* hexagonal Ga<sub>6</sub>Co<sub>5</sub>Li [P6/mmm]: a learned potential, which relaxed it where DFT didn't average atomic volume at the MLIP-relaxed geometry 13.34 Å³ per atom, formation energy after relaxation with a machine-learned potential only -0.138 eV/atom, ΔE<sub>hull</sub> from MLFF-only structural relaxation 198 meV/atom
* rhombohedral Pt<sub>7</sub>Sc<sub>8</sub> [R-3]: a learned potential, which relaxed it where DFT didn't average atomic volume at the MLIP-relaxed geometry 19.55 Å³ per atom, formation energy after relaxation with a machine-learned potential only -1.091 eV/atom, ΔE<sub>hull</sub> from MLFF-only structural relaxation 108 meV/atom
* tetragonal Al<sub>2</sub>Zn<sub>6</sub>Cd<sub>4</sub>Ba<sub>3</sub> [I4/mmm]: the learned potential PET-MAD, at its own relaxed structure and not DFT's average atomic volume at the MLIP-relaxed geometry 23.84 Å³ per atom, formation energy after relaxation with a machine-learned potential only -0.276 eV/atom, ΔE<sub>hull</sub> from MLFF-only structural relaxation 29 meV/atom
* tetragonal Mn<sub>2</sub>LiN<sub>2</sub> [P-4m2]: a learned potential, which relaxed it where DFT didn't average atomic volume at the MLIP-relaxed geometry 11.93 Å³ per atom, formation energy after relaxation with a machine-learned potential only -0.214 eV/atom, ΔE<sub>hull</sub> from MLFF-only structural relaxation 209 meV/atom